Computed values

Ni2BeZn (P4/mmm), partner: GaN(10-10), face: (0 0 1) by r2SCAN -> r²SCAN work of adhesion Wad with GaN(10−10) 2.44 J m⁻², r2SCAN adhesion-to-cohesion ratio on the (10−10) surface of GaN 0.56
CaTa4N3 (R-3m), partner: GaN(10-10) by r2SCAN -> r²SCAN work of adhesion Wad with GaN(10−10) 1.78 J m⁻², r2SCAN adhesion-to-cohesion ratio on the (10−10) surface of GaN 0.51, γ_int with GaN(10−10) (r²SCAN) 1.81 J m⁻²
Ni3Be2Zn2 (I4/mmm), partner: GaN(10-10) by r2SCAN -> r²SCAN work of adhesion Wad with GaN(10−10) 1.52 J m⁻², r2SCAN adhesion-to-cohesion ratio on the (10−10) surface of GaN 0.73, γ_int with GaN(10−10) (r²SCAN) 1.38 J m⁻²
MgTa4N3 (P-1) by r2SCAN -> r²SCAN work of adhesion Wad with GaN(10−10) 2.02 J m⁻², r2SCAN adhesion-to-cohesion ratio on the (10−10) surface of GaN 0.46
HfRuRh2In2 (P4mm), partner: GaN(10-10) by r2SCAN -> r²SCAN work of adhesion Wad with GaN(10−10) 2.14 J m⁻², r2SCAN adhesion-to-cohesion ratio on the (10−10) surface of GaN 0.51